First-principles data

| formula | space group | system | theory | remark | ionization potential [eV] |
|---|---|---|---|---|---|
| cubic TiAuIn | F-43m | (100) facet, outermost layer TiIn, subsurface Au, from the bulk band edges | HSE06 | - | 4.7 |
| orthorhombic ZrSe3 | Cmcm | (110) facet, outermost layer Se, subsurface Zr, from the bulk band edges | r²SCAN+rVV10 | - | 5.2 |
| orthorhombic perovskite GdGaO3 | - | (110) facet, outermost layer O, subsurface a half layer of O and Gd, from the bulk band edges | r2SCAN | - | 7.1 |
| BiCd2O2(AsO4) | Cmc21 | (130) surface, ending in CdO over O, from the bulk band edges | r2SCAN | - | 6.3 |
| CuInGeSe4 | I-4 | (001) surface, ending in half a plane of Ge over 2 Se, from the bulk band edges | r²SCAN+rVV10 | - | 5.4 |
| monoclinic LaTaO4 | C2/c | (010) facet, outermost layer 2 O, subsurface La, from the bulk band edges | HSE06 | - | 7.9 |
| triclinic PtSi3P2 | P1 | (014) facet, outermost layer PtSi3P2, subsurface PtSi3P2, from the bulk band edges | r2SCAN | - | 5.3 |
| tetragonal Ba3Er2O5Cl2 | I4/mmm | (001) facet, outermost layer Cl, subsurface Ba, from the bulk band edges | HSE06 | 4f levels left out | 6.5 |
| monoclinic RbCrV2O7 | P2/c | (100) facet, outermost layer a half layer of Rb, subsurface O, from the bulk band edges | r²SCAN+U | - | 4.0 |
| tetragonal Tl5Te2Cl | I4/mcm | (110) facet, outermost layer a half layer of Tl4Te2, subsurface 2 Tl, from the bulk band edges | r²SCAN+rVV10 | - | 4.2 |
| tetragonal Sr2CoSi2O7 | P-42_1m | (101) facet, outermost layer O (out of 3 O), subsurface Sr, 2 O (out of 3 O) and Si, from the bulk band edges | r²SCAN+U | - | 4.8 |
| Cu2MnSiS4 | Pmn21 | (120) surface, ending in CuS over MnS and S, from the bulk band edges | HSE06 | - | 5.8 |
| Cd2OS | I-42d | (001) surface, ending in half a plane of Cd over OS, from the bulk band edges | r2SCAN | - | 5.7 |
| tetragonal Cu2GaAlTe4 | I-42m | (101) facet, outermost layer Ga, subsurface Te, from the bulk band edges | r²SCAN+rVV10 | - | 4.9 |
| Ca2Ge | Pnma | (101) surface, ending in CaGe over Ca, from the bulk band edges | r2SCAN | - | 3.1 |
| rhombohedral MnZr(BO3)2 | R-3 | (10-14) facet, outermost layer O, subsurface O and MnZrB2O2, from the bulk band edges | HSE06 | - | 7.3 |
| cubic ordered In0.25Al0.75P | P-43m | (100) facet, outermost layer a half layer of InAl, subsurface 2 P, from the bulk band edges | r2SCAN | - | 5.8 |
| double perovskite Ca2CoWO6 | - | (10-1) facet, outermost layer O, subsurface O, from the bulk band edges | HSE06 | - | 6.9 |
| rhombohedral AgRuF6 | R-3 | (10-14) facet, outermost layer F, subsurface F, from the bulk band edges | HSE06 | - | 8.7 |
| Na2Zn(OH)4 | P21/c | (10-1) surface, ending in NaO over H, from the bulk band edges | HSE06 | - | 6.5 |
| orthorhombic CuAlSeS | I2_12_12_1 | (110) facet, outermost layer CuAlSe2, subsurface CuAlS2, from the bulk band edges | r2SCAN | - | 5.5 |
| orthorhombic Ba3Sc(CO3)F7 | Cmcm | (221) facet, outermost layer F, subsurface O, from the bulk band edges | r2SCAN | - | 6.9 |
| HgCdTe2 | Pmn21 | (010) surface, ending in half a plane of HgTe over CdTe, from the bulk band edges | HSE06 | - | 5.8 |
| tetragonal Ba2Zn3As2O2 | I4/mmm | (101) facet, outermost layer As, subsurface Zn, from the bulk band edges | HSE06 | - | 4.0 |
| columbite-type NiV2O6 | - | (100) facet, outermost layer O, subsurface V, from the bulk band edges | HSE06 | - | 8.4 |
| trigonal SrCoRuO6 | P312 | (11-22) facet, outermost layer O, subsurface 2 O, from the bulk band edges | r²SCAN+U | - | 6.4 |
| SnB4S7 | Pmn21 | (210) surface, ending in S over BS and S, from the bulk band edges | HSE06 | - | 6.2 |
| orthorhombic InP4N7 | Pmn2_1 | (010) facet, outermost layer In (out of InP2), subsurface 2 N, 2 P (out of InP2) and 3 N, from the bulk band edges | HSE06 | - | 5.7 |
| monoclinic BaTi2O5 | C2 | (100) facet, outermost layer O, subsurface TiO, from the bulk band edges | r2SCAN | - | 6.2 |
| SrCaN2 | C2/m | (001) surface, ending in Ca over N, from the bulk band edges | r2SCAN | - | 2.1 |
| rhombohedral Ta2Mo2O11 | R-3m | (0001) facet, outermost layer O, subsurface Mo, from the bulk band edges | r²SCAN+rVV10 | - | 9.0 |
| orthorhombic Zr3WN6 | Cmc2_1 | (010) facet, outermost layer 2 N, subsurface N, from the bulk band edges | HSE06 | - | 6.7 |